α-Al2O3 (R-3c), F on O's site next to a vacancy of O, net spin 0 μB at charge +3 and 1 μB at charge +2, in a metastable form at charge +2 by HSE06 (remark: the pair isn't bound at some charges; from an extrapolated curve; such barriers missed their lab check, and real ones can be far lower) => ΔEb for electron capture, q = +3 (classical, from potential energy curves along the configuration coordinate) 1.40 eV
cobalt disilicide (Fm-3m, No. 225), cleavage through a sheet of Cr on Co sites in the (111) plane, C1 fluorite type, Cr density 2.05 nm⁻² (1/4 planar primitive cells), cell kept neutral, split between atomic planes 1.53 Å apart, Si as the outermost layer on each side by RPBE on rescaled r2SCAN geometries (remark: not checked against measurements) => relaxed ΔW_sep per Cr atom (bulk-to-surface E_seg, negative if embrittling) -0.47 eV, relative change in relaxed cleavage energy compared with the pristine crystal -5.7 %, relaxed cleavage energy (sum over both faces) 2.48 J m⁻²
otherwise clean GaSb(110), reaction H2(g) + Cl* → H* + HCl(g) (exchange with a surface group; the molecule's H atom bonds to the surface group's Cl atom, and the rest of the molecule stays on the surface) at a surface Ga atom, a neighbouring Sb bears H, 1.58 nm² cell by HSE06-D3(BJ)//r2SCAN+rVV10 (remark: not checked against measurements) => activation barrier from the adsorbed state 0.94 eV, transition-state energy relative to the separated reactants 0.81 eV, energy barrier of the reverse surface reaction, from adsorbed products 0.23 eV, effective energy barrier including the desorption step (largest climb from any state to any later state) 1.28 eV
V/Rh(100) (single adatom) by r2SCAN+rVV10 (remark: the program warned about an electronic state) => energy change on exchange with a top-layer atom -0.141 eV
c-boron nitride, complex of hydrogen in an interstitial position and carbon incorporated on the boron sublattice, charge 0, C3v symmetry, local vibrational mode: the 2nd highest of 2, a bend or wag of H across its bonds to C and N, 2-fold degenerate by PBEsol at r2SCAN's lattice => harmonic frequency ω 1511 cm^-1
gas-phase dissociative electron attachment e⁻ + MoCl3(NMe2) → MoCl2(NMe2)⁻ + Cl by CCSD(T)//ωB97X-D3(BJ) (remark: not checked against measurements) => thermodynamic threshold energy at 0 K 2.09 eV
polar orthorhombic (Pca21) Hf0.5Zr0.5O2 with Sc on 12.5% of the cation sites and compensating vacancies on 3.12% of the O sites, (001) film at +2% biaxial strain, one quasi-random Hf14Zr14Sc4O62 cell, uniform polarization reversal through the tetragonal structure by r2SCAN+rVV10 (remark: the tetragonal structure is distorted) => anion switching displacement relative to the cations (mean) 0.431 Å, effective charge of an anion over its travel -1.87 e
bare MgO(100), ligand transfer O* + SOF2 → O-SOF* + F*, which hands F to a top Mg atom (originally bonded to 5 O), 1.41 nm² cell by rev-vdW-DF2//r2SCAN+rVV10 (remark: not checked against measurements) => initial-state adsorption energy E_ads (negative values indicate binding) -1.52 eV, reaction energy relative to the separated reactants, at the most favorable site found -0.97 eV
InAlP2 (P-4m2), Ta on In's site, in the growth that favours it most, with chemical potentials relative to the elements of -1.85 eV for Ta and -0.55 eV for In by r2SCAN with HSE06 band edges (remark: not checked against measurements) => defect formation energy at the valence band maximum (q = +2) 1.22 eV, defect formation energy at the valence band maximum (q = +1) 1.76 eV, defect formation energy at the valence band maximum (q = 0) 2.96 eV, defect formation energy at the valence band maximum (q = -1) 5.26 eV, formation energy ΔEf with the Fermi level at the center of the bandgap 2.89 eV
uncovered (110) surface of SnO2 in the rutile structure, ligand transfer O* + Hacnac → O-H* + acnac* (acnac = 4-iminopent-2-en-2-olate), which hands acnac to a top Sn atom (originally bonded to 5 O), 1.29 nm² supercell by r2SCAN+rVV10 (remark: not checked against measurements; sensitive to the slab's thickness) => initial-state adsorption energy E_ads (negative values indicate binding) -2.78 eV, reaction energy from the separated reactants to the product -3.03 eV
Si2N2O (Cmc21), Bi on Si's site, in its lowest form at each charge by HSE06 (remark: not checked against measurements) => (+1/0) CTL above the VBM 1.90 eV, pressure derivative of the (+1/0) level position above the valence-band maximum 26 meV/GPa, pressure coefficient of the (+1/0) transition level relative to the conduction band, as depth below the CBM 31 meV/GPa
single-layer SnS-type Pb2STe with upper Pb/S and lower Pb/Te atoms, paraelectric phase, fully relaxed by PBEsol (remark: not checked against measurements) => energy relative to the polar phase 31.45 meV per 4-atom cell
rutile TiO2 with 1 Mg for Ti and 1 O vacancy in 8 formula units, lowest arrangement found, (110) film clamped to the lattice of MoO2, space group P1 by LDA (remark: not checked against measurements; for one orientation of the dopants; the film keeps a shear from its dopants' order) => in-plane strain imposed via the basal lattice parameter (positive = tensile) 5.46 %, strain applied to the film plane via the c lattice parameter (tension positive) -6.57 %
O vacancy plus F close to the interface between orthorhombic-phase Hf0.5Zr0.5O2(100) and amorphous SiO2, 5.7 Å into the a-SiO2 from interface 1 by r2SCAN (remark: one site in one model; one charge is only metastable; the same calculation in HSE06 missed its lab check) => ε(0/-1) above the valence band of orthorhombic-phase Hf0.5Zr0.5O2 4.51 eV
outward C diffusion at the (111) surface of ferromagnetic Ni, 2.1 carbon atoms per square nanometer, reaching the best surface site from the best buried site no deeper than 2.15 Å by rev-vdW-DF2 (remark: this method missed its lab check) => overall electronic energy barrier (w/o ZPVE) 1.30 eV, ΔZPE‡ -0.02 eV, pre-exponential factor k0 of the rate coefficient at 300 °C 7.9e+12 s⁻¹
SnF4(001) surface, ligand transfer F* + Sn(acac)2 → acac* + SnF(acac), which hands acac to a top Sn atom (originally bonded to 6 F), 1.65 nm² supercell by HSE06-D3(BJ)//r2SCAN+rVV10 (remark: r2SCAN+rVV10 missed its lab check on barriers; a higher saddle may lie on the way; the saddle covers only a later part of the step; the saddle covers only part of the step) => transition-state energy relative to the adsorbed products 0.21 eV